Task: estimate the HSE06 result for Na$_{2}$SnZrSe$_{4}$ [P2/m, monoclinic].
Answer: formation energy from the elements -1.19 eV/atom

Q: What does r²SCAN give for titanite-type CaGe$_{2}$O$_{5}$ [C2/c, monoclinic] (-2% isotropic strain within the (001) plane)?
A: The strain energy per atom is 8.041 meV atom⁻¹ and the mean in-plane stress σ$_{∥}$ (positive = tensile) is -5.822 GPa.

Task: estimate the PBEsol result for TlCdAsCl$_{6}$ [P312, trigonal].
Answer: V/N 29.2 Å^3/atom

Q: What does PBEsol give for antifluorite Li$_{2}$O (uniaxial ε_[001] = +4.5%, ε$_{⊥}$ = 0)?
A: The computed bandgap is 4.71 eV.
Measurements on unstrained Li2O (Fm-3m) find a band gap of 8.0 eV (single crystal).

Q: What does r²SCAN give for Nb$_{4}$InGeN$_{2}$ [P$\bar{6}$m2, hexagonal]?
A: The D(E) averaged from about 0.2 eV below to about 0.2 eV above E$_{F}$ is 0.453 states/eV per atom.

Q: What does PBEsol give for MnFe2Si [Fm-3m] (+1.5% uniaxial strain along [001])?
A: The calculated density is 7.685 g/cm^3, the mean nearest-neighbor separation is 2.391 angstrom, the shortest Si–neighbor distance in the first coordination shell is 2.391 angstrom, the longest Si–X distance (X = first-shell neighbor) is 2.391 angstrom and the average transverse strain is -0.706 %.

Q: What does PBEsol give for K2MgC2O6 [R-3m]?
A: The computed bandgap is 4.02 eV.

Q: What does PET-OMat-S (machine-learned potential) give for YPd$_{2}$P$_{2}$ [P4/mmm, tetragonal]?
A: The V/N is 16.6 Å^3/atom.

Task: estimate the r²SCAN result for In$_{2}$AlN$_{3}$ [P$\bar{3}$m1, trigonal] (+0.8% isotropic strain within the (0001) plane).
Answer: strain energy per atom 1.960 meV atom⁻¹ and mean in-plane stress σ$_{∥}$ (positive = tensile) 3.769 GPa

Task: estimate the PBEsol result for Ba$_{2}$LaTaO$_{6}$ [R$\bar{3}$, rhombohedral] (-2.4% isotropic strain within the (10$\bar{1}$0) plane).
Answer: V/N 15.5 Å^3/atom

Task: estimate the PET-OMat-S (machine-learned potential) result for CsAgSnCl$_{6}$ [P312, trigonal].
Answer: lowest Γ-point phonon frequency excluding acoustic modes (imaginary reported as negative) 22.10 cm-1

Q: What does HISS+SOC give for Cs$_{2}$RbAuC$_{4}$N$_{4}$ [Cc, monoclinic] (remark: doubtful)?
A: The hole effective mass (harmonic mean over directions) is 7.652 m_0.

Task: estimate the HSE06 result for Nb2VWAl2 [C2/m].
Answer: V/N 15.9 Å^3/atom

Task: estimate the LDA result for CaNi$_{3}$ZnAl [P2/m, monoclinic].
Answer: lowest Γ-point phonon frequency excluding acoustic modes (imaginary reported as negative) 115.0 cm-1

Q: What does MACE-MPA-0 (machine-learned potential) give for Ti2ZnGa [I4/mmm]?
A: The formation energy from the elements is -0.36 eV/atom.

Task: estimate the r²SCAN result for TaRe [Pm$\bar{3}$m, cubic].
Answer: formation energy from the elements -0.50 eV/atom

Task: estimate the r²SCAN result for RuAl [Pm, monoclinic].
Answer: D(E) averaged from about 0.2 eV below to about 0.2 eV above E$_{F}$ 0.616 states/eV per atom

Q: What does PBEsol give for TiRuNiAl [P4mm, tetragonal] (cell parameters taken from TiRuRhAl)?
A: The D(E) averaged from about 0.2 eV below to about 0.2 eV above E$_{F}$ is 0.567 states/eV per atom and the avg. Fermi velocity v$_{F}$ is 2.966 10⁵ m/s.

Q: What does SOGGA give for Zr2TaN3 [Immm]?
A: The V/N is 11.2 Å^3/atom.

Q: What does HSE06 give for Mg$_{2}$CdHgS$_{2}$Se$_{2}$ [Pmm2, orthorhombic] (+3% equibiaxial strain in (010), other strain components zero)?
A: The computed bandgap is 1.91 eV.

Q: What does r²SCAN give for Fe$_{6}$Ir$_{2}$RhAu$_{3}$ [C2/m, monoclinic]?
A: The calculated density is 13.84 g/cm^3, the mean nearest-neighbor separation is 2.626 angstrom, the a-axis lattice constant is 9.212 angstrom, the unit cell dimension b is 5.537 angstrom, the unit-cell parameter c is 6.658 angstrom and the ∠(a, c) of the conventional cell is 93.02 degrees.

Task: estimate the PBEsol result for In$_{4}$Al$_{3}$P$_{6}$As [Cm, monoclinic].
Answer: CBM effective mass 0.11 m_0

Q: What does HSEsol+SOC give for TiNb$_{2}$Al$_{2}$ [P4/mbm, tetragonal] (cell parameters taken from TiMo$_{2}$Al$_{2}$)?
A: The D(E) averaged from about 0.2 eV below to about 0.2 eV above E$_{F}$ is 0.516 states/eV per atom.

Q: What does HSE06 give for Ge$_{3}$SnC$_{4}$ [Pm, monoclinic]?
A: The V/N is 14.0 Å^3/atom.

Q: What does HSE06 give for CrB-type YGe [Cmcm] (+1.6% biaxial strain in the (001) plane)?
A: The lowest Γ-point phonon frequency excluding acoustic modes (imaginary reported as negative) is 104.9 cm-1.

Task: estimate the r2SCAN+rVV10 result for Sn3MgO4 [Amm2] (+4.5% shear strain between [010] and [100]) (remark: without LO-TO splitting).
Answer: highest Γ-point phonon frequency 593 cm-1

Q: What does HISS give for SiO$_{2}$ [Ibam, orthorhombic] (-2.4% isotropic strain within the (010) plane)?
A: The computed bandgap is 8.82 eV.
Experimentally, unstrained SiO2 (phase not stated) has a band gap of 9.0 eV (indirect).

Q: What does HISS give for InGaAsP [P$\bar{4}$m2, tetragonal] (uniaxial strain ε = -1.5% along [001])?
A: The computed lowest direct bandgap is 1.722 eV, the strain energy per atom is 1.401 meV atom⁻¹ and the applied uniaxial stress (σ > 0 for tension) is -1.242 GPa.

Task: estimate the MACE-MPA-0 (machine-learned potential) result for CaPd2PGe [I4mm].
Answer: arithmetic mean of the Voigt and Reuss shear moduli 29.82 GPa, VRH-averaged elastic modulus E 80.41 GPa, C$_{11}$ 134.2 GPa, C$_{12}$ 45.48 GPa, C$_{13}$ 77.40 GPa and C$_{33}$ 132.9 GPa

Task: estimate the r²SCAN result for AlIn3P2Sb2 [Cm].
Answer: hole effective mass (harmonic mean over directions) 0.126 m_0 and Al$_{2}$PSb–In$_{2}$PSb mixing energy (Cm endmembers as reference) 6.591 meV atom⁻¹

Q: What does PBEsol give for SrPtTeO$_{6}$ [P312, trigonal] (-3% isotropic strain within the (0001) plane) (remark: without LO-TO splitting)?
A: The highest Γ-point phonon frequency is 669 cm-1.

Task: estimate the HSE06 result for FrK$_{2}$F$_{3}$ [P$\bar{3}$m1, trigonal] (uniaxial strain ε = +1.2% along [0001]).
Answer: V/N 22.8 Å^3/atom